Calculations on MoNAs [No. 36] with PET-MAD-S 1.6 (machine-learned potential) yield a lowest ω_opt(Γ) (< 0 if imaginary) of 150.0 cm-1.
With PBEsol, we obtain for YZr2N3 [No. 139] an average volume per atom of 12.5 Å3/atom.
Calculations on Tl2SCl4IBr [No. 107] (constrained to the Cs2SCl4IBr lattice) with r²SCAN (remark: without LO-TO splitting) yield a maximum zone-center phonon frequency (no LO-TO splitting) of 312 cm-1.
With r²SCAN+SOC, we obtain for VRh [No. 123] a density of states within about 0.4 eV of the Fermi energy of 1.052 states/eV per atom.
Calculations on Li3TaS4 [P-43m] with SOGGA yield a lowest ω_opt(Γ) (< 0 if imaginary) of 86.81 cm-1, an average high-frequency dielectric constant of 3.071, a static refractive index n(0) averaged over directions of 1.752 and a birefringence n_∥ − n_⊥ relative to the optic axis of 0.000.
With r²SCAN, we obtain for BeCd3S4 [No. 215] an average high-frequency dielectric constant of 5.426, a static refractive index n(0) averaged over directions of 2.329 and a birefringence n_∥ − n_⊥ relative to the optic axis of 0.000.
Calculations on SrCa2P2 [No. 164] with LDA yield an elastic constant C13 of 35.00 GPa, an elastic constant C33 of 50.76 GPa, an elastic constant C44 of 37.81 GPa, a VRH Poisson's ratio of 0.275, a longitudinal sound speed in the polycrystalline material of 5.313 km s⁻¹ and a transverse elastic wave velocity in the polycrystal of 2.962 km s⁻¹.
Calculations on Cu2HgZrSe2Te2 [No. 42] (ε_biax = +2% in the (100) plane) with MS0 yield an average volume per atom of 27.3 Å3/atom.
With HSE06+D3, we obtain for Te4As3PCl4 [No. 156] an average volume per atom of 26.4 Å3/atom.
With HSE06, we obtain for Rb2PdF6 [No. 164] (remark: doubtful) a hole eff. mass (directional harmonic avg.) of 5.946 m_e.
With MACE-MPA-0 (machine-learned potential), we obtain for AgHgAsO4 [No. 82] a Hill shear modulus of 8.35 GPa, a Hill-averaged Young's modulus of 23.00 GPa, an elastic constant C11 of 46.81 GPa, an elastic constant C12 of 35.56 GPa, an elastic constant C13 of 21.24 GPa and an elastic constant C33 of 39.40 GPa.
With PET-OMat-S (machine-learned potential), we obtain for Hf2TiNbGe2 [No. 115] a formation energy of -0.66 eV atom⁻¹.
With PBEsol, we obtain for CdMg3ZnS2Te3 [No. 8] (ε_biax = -0.8% in the (001) plane) a lowest ω_opt(Γ) (< 0 if imaginary) of 38.22 cm-1.
With PBEsol, we obtain for Ru2AlSi [No. 225] (under uniaxial strain of +1% in the [110] direction, other dimensions fixed) a lowest ω_opt(Γ) (< 0 if imaginary) of 183.3 cm-1.
With rSCAN, we obtain for SnGeSi6 [P-42m] a calculated lowest direct band-gap energy E_dir of 0.305 eV.
Calculations on ZnSe [No. 160] (ε_biax = +2% in the (0001) plane) with PET-OMat-S (machine-learned potential) yield a strain energy of 6.700 meV atom⁻¹ and a mean in-plane normal stress in the tension-positive convention of 2.213 GPa.